Computed values

r²SCAN predicts that V₁₂FeGe₃ (Pmmm) has a mean Bader basin volume (V) of 11.6 Å³, a mean Bader basin volume (Fe) of 16.0 Å³ and a mean Bader basin volume (Ge) of 18.1 Å³. r²SCAN gives V3Rh3Pd2 (Pmmm) a mean Bader basin volume (V) of 10.1 Å³, a mean Bader basin volume (Rh) of 16.1 Å³ and a mean Bader basin volume (Pd) of 16.2 Å³. r²SCAN gives LaMnAuGe₂ (I4̄m2) a mean Bader basin volume (La) of 22.4 Å³, a mean Bader basin volume (Mn) of 14.0 Å³, a mean Bader basin volume (Au) of 23.7 Å³ and a mean Bader basin volume (Ge) of 20.7 Å³. r2SCAN+rVV10 predicts that C17H13F4NOS (P-1) has a mean Bader basin volume (C) of 9.3 Å³, a mean Bader basin volume (H) of 6.0 Å³, a mean Bader basin volume (O) of 17.5 Å³, a mean Bader basin volume (N) of 10.6 Å³, a mean Bader basin volume (S) of 23.8 Å³ and a mean Bader basin volume (F) of 15.1 Å³. r2SCAN+rVV10 predicts that Pu₂NiSb₄ (P4̄m2) has a mean Bader basin volume (Pu) of 21.5 Å³, a mean Bader basin volume (Ni) of 14.5 Å³ and a mean Bader basin volume (Sb) of 28.8 Å³. r²SCAN gives Co₂FeGe (P4/mmm) a mean Bader basin volume (Co) of 11.4 Å³, a mean Bader basin volume (Fe) of 10.6 Å³ and a mean Bader basin volume (Ge) of 13.3 Å³. r²SCAN gives Sr3Cu2O6 (I4/mmm) a mean Bader basin volume (Sr) of 15.9 Å³, a mean Bader basin volume (Cu) of 9.2 Å³ and a mean Bader basin volume (O) of 13.4 Å³. r2SCAN+rVV10 predicts that SbAs₂ (C2/m) has a mean Bader basin volume (Sb) of 27.9 Å³ and a mean Bader basin volume (As) of 23.4 Å³. r²SCAN predicts that Sr₅Mg₂In (Pbam) has a mean Bader basin volume (Sr) of 27.7 Å³, a mean Bader basin volume (Mg) of 60.2 Å³ and a mean Bader basin volume (In) of 64.9 Å³. r²SCAN predicts that LaMgPd₅P₂ (P4/mmm) has a mean Bader basin volume (La) of 19.2 Å³, a mean Bader basin volume (Mg) of 5.7 Å³, a mean Bader basin volume (Pd) of 18.4 Å³ and a mean Bader basin volume (P) of 15.7 Å³. r²SCAN gives SrI2-type CaCl₂ a mean Bader basin volume (Ca) of 13.4 Å³ and a mean Bader basin volume (Cl) of 30.9 Å³. r2SCAN+U gives V₂(PO₄)₃ (P1̄) a mean Bader basin volume (V) of 6.4 Å³, a mean Bader basin volume (P) of 2.8 Å³ and a mean Bader basin volume (O) of 15.5 Å³. r²SCAN predicts that ZnAl2 (I4/mmm) has a mean Bader basin volume (Zn) of 17.0 Å³ and a mean Bader basin volume (Al) of 14.7 Å³. r²SCAN gives MnNi₄Zn₇ (P1̄) a mean Bader basin volume (Mn) of 11.9 Å³, a mean Bader basin volume (Ni) of 12.7 Å³ and a mean Bader basin volume (Zn) of 12.3 Å³. r2SCAN+rVV10 gives Rb2AgNbS4 (Fddd) a mean Bader basin volume (Rb) of 28.7 Å³, a mean Bader basin volume (Ag) of 22.1 Å³, a mean Bader basin volume (Nb) of 13.9 Å³ and a mean Bader basin volume (S) of 34.5 Å³. r²SCAN predicts that KCO₂N₅ (P2₁/c) has a mean Bader basin volume (K) of 20.9 Å³, a mean Bader basin volume (C) of 6.4 Å³, a mean Bader basin volume (O) of 16.7 Å³ and a mean Bader basin volume (N) of 12.9 Å³. r²SCAN predicts that Sc₃Rh₄Ga₂ (P3̄m1) has a mean Bader basin volume (Sc) of 10.3 Å³, a mean Bader basin volume (Rh) of 20.2 Å³ and a mean Bader basin volume (Ga) of 14.4 Å³. r2SCAN+U gives CrW₃(PO₄)₆ (P1) a mean Bader basin volume (Cr) of 7.5 Å³, a mean Bader basin volume (W) of 9.6 Å³, a mean Bader basin volume (P) of 2.8 Å³ and a mean Bader basin volume (O) of 16.0 Å³. r²SCAN predicts that CrTiO₄(SO₄) (P1) has a mean Bader basin volume (Cr) of 7.4 Å³, a mean Bader basin volume (Ti) of 6.9 Å³, a mean Bader basin volume (S) of 3.5 Å³ and a mean Bader basin volume (O) of 16.4 Å³. r²SCAN gives YPtSn (P-62m) a mean Bader basin volume (Y) of 15.1 Å³, a mean Bader basin volume (Pt) of 27.3 Å³ and a mean Bader basin volume (Sn) of 22.6 Å³. r2SCAN+U gives Tl₄CePu₃O₁₂ (C2/m) a mean Bader basin volume (Tl) of 25.0 Å³, a mean Bader basin volume (Ce) of 15.5 Å³, a mean Bader basin volume (Pu) of 14.2 Å³ and a mean Bader basin volume (O) of 13.6 Å³. r²SCAN gives Pr₅GeSi₂ (I4/mcm) a mean Bader basin volume (Pr) of 25.4 Å³, a mean Bader basin volume (Ge) of 35.7 Å³ and a mean Bader basin volume (Si) of 28.9 Å³. r²SCAN gives ScGaO₃ (Pnma) a mean Bader basin volume (Sc) of 8.4 Å³, a mean Bader basin volume (Ga) of 6.7 Å³ and a mean Bader basin volume (O) of 11.6 Å³. r²SCAN gives PtGaAl (F4̄3m) a mean Bader basin volume (Pt) of 30.3 Å³, a mean Bader basin volume (Ga) of 14.5 Å³ and a mean Bader basin volume (Al) of 6.9 Å³. r2SCAN+rVV10 predicts that C₄H₄BrCuO₄PS (P2₁/c) has a mean Bader basin volume (Cu) of 10.7 Å³, a mean Bader basin volume (H) of 3.8 Å³, a mean Bader basin volume (C) of 11.6 Å³, a mean Bader basin volume (P) of 3.3 Å³, a mean Bader basin volume (O) of 15.2 Å³ and a mean Bader basin volume (S) of 25.2 Å³. r²SCAN gives La₄OS₄Cl₂ (Cmc2₁) a mean Bader basin volume (La) of 20.3 Å³, a mean Bader basin volume (O) of 13.3 Å³, a mean Bader basin volume (S) of 28.6 Å³ and a mean Bader basin volume (Cl) of 28.9 Å³. r²SCAN predicts that YbNiGa (Pnma) has a mean Bader basin volume (Yb) of 15.8 Å³, a mean Bader basin volume (Ni) of 17.9 Å³ and a mean Bader basin volume (Ga) of 18.4 Å³. r²SCAN predicts that Y3Os4Ge13 (Pm-3n) has a mean Bader basin volume (Y) of 15.1 Å³, a mean Bader basin volume (Os) of 20.7 Å³ and a mean Bader basin volume (Ge) of 18.5 Å³. r²SCAN predicts that Ni₃TeSe (P2₁/m) has a mean Bader basin volume (Ni) of 11.6 Å³, a mean Bader basin volume (Te) of 25.1 Å³ and a mean Bader basin volume (Se) of 19.9 Å³. r2SCAN+rVV10 gives Ho₂Te₅ (Cmcm) a mean Bader basin volume (Ho) of 17.0 Å³ and a mean Bader basin volume (Te) of 33.9 Å³. r²SCAN predicts that Sc₃Mg₄Au₄ (Immm) has a mean Bader basin volume (Sc) of 12.4 Å³, a mean Bader basin volume (Mg) of 7.5 Å³ and a mean Bader basin volume (Au) of 38.9 Å³. r²SCAN gives Bi₁₄O₁₆(SO₂)(SO₄)₄ (C2) a mean Bader basin volume (Bi) of 20.1 Å³, a mean Bader basin volume (S) of 6.3 Å³ and a mean Bader basin volume (O) of 14.8 Å³.